Calculated properties

According to r2SCAN, Cu4In3AlSe8 in P1 has a maximum squared thickness-shear coupling factor of 0.3 %, a maximum effective transverse piezoelectric coefficient e31,f of 0.13 C m⁻² and a largest energy harvesting figure of merit e31,f²/ε of 0.15 GPa.
At the r2SCAN level, BaCa2F6 in C2/m shows an electronic part of the relative permittivity (εel) of 1.98, a lattice contribution to the static dielectric constant of 4.93, a refractive index of 1.41, a Δn of 0.021, a normal-incidence reflectance below the band gap of 0.029 and an electronic part of the polarisability (αel) of 10.2 Å³ per formula unit.
At the r2SCAN level, monoclinic lithium orthoantimonate in P2/c, no. 13 (at 300 K) shows a frequency at 50% cumulative lattice thermal conductivity for 100 nm grains of 78 cm^-1 and a frequency at 90% cumulative lattice thermal conductivity for 100 nm grains of 287 cm^-1.
According to r2SCAN, TbPtSb in F-43m (at 600 K) has a cubic anharmonic force as a percentage of the harmonic force at classical thermal displacements of 22, a Γ_4ph as a percentage of Γ_total for heat-carrying phonons of 15 and a coherences' conductivity κC as a percentage of total lattice thermal conductivity of 4.
At the PBEsol + SOC level, orthorhombic PtSc2 in Pnma, no. 62 shows a Drude plasma frequency in the a direction of 1.5 eV, a Drude plasma frequency along b of 2.1 eV and a c-axis plasma frequency of 1.8 eV.
According to r2SCAN and r2SCAN+rVV10, 4H-tin(IV) selenide has an electronic part of the relative permittivity (εel) of 9.15, a lattice contribution to the static dielectric constant of 7.17, a refractive index of 3.03, a Δn of 0.395, a normal-incidence reflectance below the band gap of 0.253 and an electronic part of the polarisability (αel) of 13.8 Å³ per formula unit. Experiment gives SnSe2 (CdI2 type, P-3m1) a size of the birefringence of 0.38 (single crystal, at 1000 nm). Experiment gives SnSe2 (P-3m1) an electronic permittivity of 10.7 (in the basal plane, infrared reflectivity) and a refractive index of 3.26 (at 589 nm, middle principal value).
According to r2SCAN, CaSnB2S6 in R-3 (at 600 K) has a 50% quantile of the κL-weighted phonon frequency distribution of 41 cm^-1 and a 90% quantile of the κL-weighted phonon frequency distribution of 159 cm^-1.
At the HSE06 + SOC level, holes in the valence band of monoclinic GaLa2N3 in C2/c, no. 15 shows a largest ratio of power factor to scattering time at 300 K of 11 ×10¹⁰ W/(m K² s), a largest ratio of power factor to scattering time at 600 K of 25 ×10¹⁰ W/(m K² s) and a largest ratio of power factor to scattering time at 900 K of 31 ×10¹⁰ W/(m K² s).
According to r2SCAN+rVV10 and r2SCAN, santite (KB5O6(OH)4·2H2O) has a Froehlich coupling parameter of the electron polaron of 3.09, an electron polaron binding energy of 196 meV, an effective mass of the electron polaron of 1.1 mₑ, a valence-band Fröhlich constant of 11.0 and a mean longitudinal optical phonon energy of 61 meV.
At the r2SCAN level, trigonal caesium hexafluorozirconate in P-3m1, no. 164 shows an rms vibrational amplitude of cesium along a single axis at T = 0 K of 0.048 Å, an rms vibrational amplitude of zirconium along a single axis at T = 0 K of 0.042 Å and an rms vibrational amplitude of fluorine along a single axis at T = 0 K of 0.078 Å.
According to HSE06 + SOC, holes in the valence band of rhombohedral ZrSrN2 in R-3m, no. 166 has an absolute Seebeck coefficient S(T = 300 K) at doping level N = 1e+18 cm⁻³ of 459 μV K⁻¹, an absolute Seebeck coefficient S(T = 300 K) at doping level N = 1e+19 cm⁻³ of 271 μV K⁻¹, an absolute Seebeck coefficient S(T = 300 K) at doping level N = 1e+20 cm⁻³ of 117 μV K⁻¹ and an absolute Seebeck coefficient S(T = 300 K) at doping level N = 1e+21 cm⁻³ of 43 μV K⁻¹.
According to r2SCAN+rVV10, orthorhombic AuK2P in Cmcm, no. 63 (at 300 K) has a frequency at 50% cumulative lattice thermal conductivity for 100 nm grains of 42 cm^-1 and a frequency at 90% cumulative lattice thermal conductivity for 100 nm grains of 136 cm^-1.
At the r2SCAN and r2SCAN+rVV10 level, orthorhombic CaSr2P2 in Cmc21, no. 36 shows a highest LO frequency of the IR-active modes of 346 cm^-1.
According to r2SCAN, cubic BiKRb2F6 in Fm-3m, no. 225 (remark: has imaginary modes; without LO-TO splitting) has a highest optical phonon frequency at Γ of 483 cm^-1.
According to r2SCAN + SOC, conduction electrons in trigonal barium aluminum silicate in P-3, no. 147 has an absolute Seebeck coefficient S(T = 900 K) at doping level N = 1e+18 cm⁻³ of -547 μV K⁻¹, an absolute Seebeck coefficient S(T = 900 K) at doping level N = 1e+19 cm⁻³ of -350 μV K⁻¹ and an absolute Seebeck coefficient S(T = 900 K) at doping level N = 1e+20 cm⁻³ of -166 μV K⁻¹.
According to r2SCAN, monoclinic KB3SeO7 in P21/c, no. 14 has an ε(0) of 4.
According to r2SCAN, calcium-ferrite-type CaGa2O4 has a pressure shift rate of the highest-frequency vibrational mode of 4.5 cm-1/GPa, a Grueneisen coefficient of the highest-lying vibrational mode of 1.27, a lowest mode gamma of vibrations at 50 cm-1 or higher of 0.7 and an elastic bulk modulus of 189 GPa.
At the r2SCAN level, Ga2S3 in Imm2 shows a highest LO frequency of the IR-active modes of 442 cm^-1. Experiment gives Ga2S3 (γ, F-43m) a zone-centre LO phonon of 10.8 THz, or 360 cm⁻¹ (298 K, infrared reflectivity).
According to r2SCAN, walstromite (Ca2BaSi3O9) has a mean on-site force constant Φii of Ba of 104 N/m, a mean on-site force constant Φii of Ca of 124 N/m, a mean on-site force constant Φii of Si of 744 N/m and a mean on-site force constant Φii of O of 304 N/m.
At the HSE06 + SOC level, conduction electrons in trigonal AlGeP in P3m1, no. 156 shows an absolute Seebeck coefficient S(T = 600 K) at doping level N = 1e+18 cm⁻³ of -603 μV K⁻¹, an absolute Seebeck coefficient S(T = 600 K) at doping level N = 1e+19 cm⁻³ of -405 μV K⁻¹, an absolute Seebeck coefficient S(T = 600 K) at doping level N = 1e+20 cm⁻³ of -216 μV K⁻¹ and an absolute Seebeck coefficient S(T = 600 K) at doping level N = 1e+21 cm⁻³ of -80 μV K⁻¹.
At the r2SCAN + SOC level, PdSO3 in P21/m (remark: The undoped crystal's own electrons and holes change the coefficient by 10 μV/K or more up to 10¹⁹ per cm³ at 900 K, and the second set's often at heavier doping and lower temperature too. Those values hang on the gap, and on giving electrons and holes the same relaxation time. r2SCAN usually makes a gap too narrow. HSE06 gives these bands a gap of 2.38 eV) shows an undoped electrical conductivity over relaxation time at 600 K of 0.00051 ×10¹⁸ per Ω m s and an undoped electrical conductivity over relaxation time at 900 K of 0.029 ×10¹⁸ per Ω m s.
At the r2SCAN level, monoclinic Nb3O7F in Cm, no. 8 shows a ΔE_hull of 1 meV/atom, an energy of cohesion of 6.61 eV atom⁻¹ and a density of 5.04 g/cm3. Experiment gives Nb3O7F (orthorhombic, Cmmm) a density of 4.37 g/cm³ (calculated from X-ray cell).
At the r2SCAN level, monoclinic IrPTe in P21/c, no. 14 (at 300 K) shows a cubic anharmonic force as a percentage of the harmonic force at classical thermal displacements of 11, a Γ_4ph as a percentage of Γ_total for heat-carrying phonons of 6 and a coherences' conductivity κC as a percentage of total lattice thermal conductivity of 0.00.
At the r2SCAN level, α-BiSeO3Cl shows a single-crystal elastic constant C44 of 27.2 GPa, a single-crystal elastic constant C55 of 24.6 GPa and a single-crystal elastic constant C66 of 21.1 GPa.